Simulation summary

TiGeSi [No. 13], (001) facet, 9.1 Å film by LDA -> density of states within about 0.2 eV of the Fermi energy 0.593 states/eV per atom